Simulation summary

formula & space group & theory & remark & energy of formation [eV per atom] \\
\hline
monoclinic As3Ga2AlN6 & Cm & SevenNet-l3i5+D3(BJ) (machine-learned potential) & - & -0.24 \\
Mn3VO4F3 & R3 & PBE+U & - & -2.45 \\
orthorhombic NbMo2TaS8 & Imm2 & PBE+D3(BJ) & - & -1.07 \\
Li2RuAl & F-43m & DFT (PBE) & - & -0.16 \\
trigonal InGaBP3 & P3m1 & DFT (PBEsol) & - & -0.03 \\
orthorhombic TaSbO5 & Pmc2_1 & DFT (LDA) & doubtful: it includes the strain energy of another functional's geometry & -2.33 \\
trigonal RhCo & P3m1 & DFT (LDA) & not the ground state; doubtful: it includes the strain energy of another functional's geometry & 0.13 \\
rhombohedral Ta6NbC7 & R-3m & PET-MAD-S 1.6 (machine-learned potential) & - & -0.73 \\
ZrTi2NbSi8 & Amm2 & DFT (PBEsol) & - & -0.65 \\
GaAlSb2 & P3m1 & PBE+D3 & - & -0.15 \\
orthorhombic InCuSn2 & Pmma & DFT (PBE) & - & 0.10 \\
Mn2AuPd & Pmmm & optB86b-vdW & doubtful: it includes the strain energy of another functional's geometry & -0.10 \\